DFT results

Compound	Symmetry	System	Theory	Remark	VBM depth below vacuum [eV]
Na2O	Fm-3m	(111) surface, 9.6 Å film	HSE06@PBE	-	4.34
(110) zinc blende Si0.5Ge0.5 surface	-	slab thickness 21.8 Å, H-passivated	WC	-	4.38
In2GaAsSb2	Imm2	(010) surface, 20.2 Å film	PBEsol	doubtful: the k-points may have missed a band edge, or a crossing of bands	4.56
CdHfO3	C2/m	(001) surface, 21.2 Å film	HSE06@PBE	-	7.31